DFT results

3R-MoS2 [R3m], Cu at the Mo position (CuMo); r²SCAN+rVV10 with HSE06 band edges (remark: such peaks were too low in GaN; this method missed its lab check on levels); PL peak position for radiative electron capture by the 0 charge state 0.93 eV
Si27C18O45H54 supercell representing low-k OSG (SiCOH) with 2 terminal methyls per 3 Si, one H2 molecule, at one cell's bottleneck, in a ring of 13 Si and 13 O atoms, centred 1.39 Å from the nearest atom of the undisturbed glass, closest contact H to H 2.20 Å; r²SCAN+rVV10 (remark: the glass is a bond-switching model); distance covered in the barrier-crossing hop 5.2 Å; maximum net displacement of a glass atom in the jump over the barrier 1.1 Å; barrier height of that single hop above the higher of its two minima, at coarser numerical settings 0.16 eV; single-hop migration barrier from the deeper site (coarser settings) 0.30 eV
amorphous InGaZnO_x (In/Ga/Zn molar ratio 10/1/1), Zn atom (bonded to 4 O; 3.51 Å from the defect) at an O vacancy holding one H (charge -1; as H on metal; the missing O was bonded to 4 In; nearest metals In at 2.2 Å, In at 2.4 Å, In at 2.5 Å, In at 2.6 Å and In at 2.6 Å); HSE06 on r²SCAN geometries (remark: such values missed their lab check; a learned potential made the glass; it may ionize in a larger cell; metals trap two of the electrons, and in HSE06 such forms are almost never as stable as charge +1); ⁶⁷Zn quadrupole coupling constant (C_Q) -16.0 MHz
α-cristobalite SiO2(101) surface with 2.4 OSi(CH3)3 and 2.4 OH groups per nm², surface C atom (bonded to 3 H, and to C of the adsorbate; 2.0 Å below the adsorbate-free surface's top heavy atom) beside reacted hexafluorobutadiene (turned into C5H3F6 (with CH3 from the slab, on Si)), coverage 0.61 per nm²; r²SCAN on r²SCAN+rVV10 geometries (remark: one of several forms of this termination; other products may be lower); ground-state QTAIM charge of C 0.01 e; final-state partial charge on C from Bader analysis, including the charge of the core hole -1.12 e
amorphous InGaZnO4 with 6.9 OH/nm², reaction O-H* + O-SiH3* → (O)2SiH2* + H2 (later ligand exchange; following O-H* + SiH3(NiPr2) → O-SiH3* + HNiPr2; the grafted Si is bonded to one O of the surface), 1.16 nm² cell; ωB97M-V//r²SCAN+rVV10 (remark: r2SCAN+rVV10 missed its lab check on barriers; a higher saddle may lie on the way; may be largely strain; one patch of a glass that a learned potential made); E_act 1.31 eV; backward barrier from the adsorbed products 2.10 eV
Ru [P63/mmc], atomic chlorine adsorbed on the (0001) surface, unreconstructed, with the B step (close-packed, with a triangular microfacet), on the vicinal (01-19) surface with terraces 10.5 Å wide on average, between A and B steps in turn, one Cl per 8.1 Å of step, with Cl in the terrace's middle, in an hcp hollow, bonded to 3 Ru of the terrace; r²SCAN+rVV10 on rescaled PBEsol geometries (remark: not checked against measurements); energy relative to the most stable terrace site 0.08 eV
dissociation of adsorbed CH into adsorbed C and H atoms on the Al/Ir-terminated IrAl(110) surface; r²SCAN+rVV10//rev-vdW-DF2 (remark: not checked against measurements); reaction energy with each species adsorbed separately 0.32 eV
amorphous InGaZnO_x (In/Ga/Zn molar ratio 5/1/6), Zn atom (bonded to 4 O; 2.51 Å from the defect) at interstitial H (charge +1; as a hydroxyl; nearest metals Zn at 2.5 Å, Zn at 2.6 Å, In at 2.6 Å, In at 2.6 Å and In at 2.8 Å); LAK on r²SCAN geometries (remark: such values missed their lab check; a learned potential made the glass); ⁶⁷Zn quadrupole coupling constant (C_Q) -13.6 MHz
pyridine adsorbed on bare β-Si3N4(0001), coverage 0.67 per nm², intact; HSE06-D3//r²SCAN+rVV10 (remark: not checked against measurements; the surface is metastable, as it has a lower form); adsorbate binding energy Eb (more negative = stronger binding) -5.54 eV
gas-phase dissociation GaMe3(NH3)⁺ → GaMe3 + NH3⁺; ωB97M-V//ωB97X-D3(BJ) (remark: not checked against measurements); 0 K dissociation energy 2.96 eV
organosilicate glass (SiCOH) with CH3/Si = 1/3 (Si30C10O55H30 model), one CO molecule, at one cell's bottleneck, centred 0.71 Å from the nearest atom of the undisturbed glass, closest contact C to H 2.41 Å; r²SCAN+rVV10 (remark: not checked against measurements; the glass is a bond-switching model; the gas only turns or shifts at the saddle; a lower path may be missing); ETS − E_gas for permeation (TS: highest point of the easiest path through the glass, gas: free-gas reference state) 0.45 eV; energy barrier for diffusion along the easiest path through the glass (highest point minus lowest-energy site) 0.70 eV; ZPVE contribution to the permeation energy barrier 0.03 eV
B1 MgO with 4 substitutional Ca on the Mg sublattice per 16-formula-unit supercell, one quasi-random cell, stress-free, space group P1; HSE06 on r²SCAN+rVV10 geometries (remark: not checked against measurements); computed band gap 6.0 eV